TASK on r2SCAN geometries predicts that InP (F-43m) with Mn on 3.12% of the In sites (6.1×10²⁰ cm⁻³) (periodic array of neutral dopants, at the undoped r2SCAN+rVV10 lattice, site symmetry -43m, no spin-orbit coupling) (remark: the same calculation in HSE06 missed its lab check) has a rise of the absorption edge (undoped host with as many holes in rigid bands) of 0.329 eV, an optical effective mass (undoped host with as many holes in rigid bands) of 0.497 m_e and a unscreened plasma energy (undoped host with as many holes in rigid bands) of 1.30 eV. LAK on r2SCAN geometries predicts that Sn-substituted InN (P63mc, In-site dopant fraction 1.39%, dopant density 4.5×10²⁰ cm⁻³) (periodic neutral impurities, r2SCAN lattice of the undoped host, spin-orbit coupling neglected) (remark: the same calculation in HSE06 missed its lab check) has a rise of the absorption edge (undoped host with as many electrons in rigid bands) of 1.280 eV, an optical effective mass (undoped host with as many electrons in rigid bands) of 0.325 m_e and a unscreened plasma energy (undoped host with as many electrons in rigid bands) of 1.37 eV.